formula, system, functional, remark, result
amorphous-phase InGaZnO4, "In atom (bonded to 5 O; to 6 O without the defect; 3.60 Å from the defect) at an O vacancy (charge +2; the missing O was bonded to 2 In and 2 Zn; nearest metals Zn at 2.2 Å, In at 2.4 Å, In at 2.4 Å, Ga at 3.0 Å and Zn at 3.5 Å)", LAK on r2SCAN geometries, "such values missed their lab check, which had only other elements; a learned potential made the glass; includes a lasting rearrangement of the glass", C_Q (e²qQ/h) of ¹¹⁵In 236 MHz
amorphous In-Zn mixed oxide with a molar In-to-Zn ratio of 1:1, "In atom (bonded to 6 O; to 5 O without the defect; 2.71 Å from the defect) at interstitial H (charge -1; as a hydroxyl; nearest metals In at 2.6 Å, In at 2.7 Å, In at 2.7 Å, Zn at 2.9 Å and Zn at 3.1 Å)", r²SCAN, "such values missed their lab check, which had only other elements; a learned potential made the glass; metals trap two of the electrons, and in HSE06 such forms are almost never as stable as charge +1; includes a lasting rearrangement of the glass", C_Q (e²qQ/h) of ¹¹⁵In 139 MHz; η_Q 0.79